crystal; space group; system; functional; IP [eV]; expt.
In5GaAs6; Cm; (010) surface, 13.0 Å film; r²SCAN; 5.1; -
SiCO4; -; (010) film, about 8 Å thick (on the ordered crystal's own axes), with Se for the outermost O; GGA-PBE; 6.0; -
4H-SnS₂; -; free-standing 2D crystal, 3 layers; rSCAN; 7.0; SnS2 (P-3m1): ionisation energy 6.44 eV (single crystal, 300 K, slight surface contamination, possible band bending, XPS)
ordered InBr₀.₇₅Cl₀.₂₅; -; free-standing 2D crystal; HSE06@PBE; 5.2; -